crystal & space group & system & method & remark & result & experiment \\
\hline
paratellurite (TeO$_{2}$) & - & (001) biaxial strain, ε = +3% & r2SCAN meta-GGA & doubtful: two programs disagree under PBEsol & RI at 193 nm 1.815; extinction coefficient κ (λ = 193 nm) 1.387 & unstrained TeO2 (P41212): refractive index 2.35 \\
Mg$_{5}$Ag$_{6}$Cd & Immm & - & MS0 & - & density of states N(E) averaged over approximately E$_{F}$ ± 0.4 eV 0.263 states/eV per atom & - \\
SrLaPt2P2 & P-3m1 & -1% biaxial strain in the (0001) plane & HSEsol & - & density of states N(E) averaged over approximately E$_{F}$ ± 0.2 eV 0.158 states/eV per atom & - \\
ZrCoGe & P6$_{3}$/mmc & - & MACE-MPA-0 (machine-learned potential) & - & minimum optical phonon frequency ω$_{min}$ at the Γ point (imaginary modes negative) -107.7 cm-1 & - \\
Mg$_{2}$Sc$_{2}$O$_{5}$ & P6$_{3}$/mmc & - & DFT (PBEsol) & - & θ$_{D}$^el 594.1 K & - \\
BaCe$_{4}$Y$_{4}$ & I4/mmm & - & r2SCAN meta-GGA & - & enthalpy of formation 0.22 eV/atom & - \\
D03 Mn$_{3}$Ga & - & - & DFT (PBEsol) & not the ground state & energy per atom referenced to the P63/mmc structure -1.32 meV per atom; ν$_{VRH}$ 0.330 & - \\
Zr$_{3}$V$_{3}$Ir$_{2}$ & Pmm2 & - & r2SCAN meta-GGA & - & enthalpy of formation -0.34 eV/atom & - \\